First-principles data

Calculations on the etch step (*O)3Si(OH) + H2O(g) + H2O(g) → (*O)2Si(OH)2 + *OH + H2O(g) (H2O breaking the Si-O back bond, with a second H2O as the proton's relay) on α-quartz SiO2(10-10) surface with 7.6 vicinal Si-OH groups per nm² (1.31 nm² cell) with HSE06-D3(BJ)//r2SCAN+rVV10 (remark: r2SCAN+rVV10 missed its lab check on barriers; a lower path may exist) yield an activation barrier (from the adsorbed state) of 2.51 eV, a transition-state energy (relative to the separated reactants) of 1.26 eV and a reverse barrier (from the adsorbed products) of 0.14 eV.